According to r2SCAN, Pb3V2O7 in No. 139 has an E_f of -1.95 eV per atom.

At the MACE-MPA-0 (machine-learned potential) level, PbSnS3 in P4/mbm shows an E_f of -0.26 eV per atom.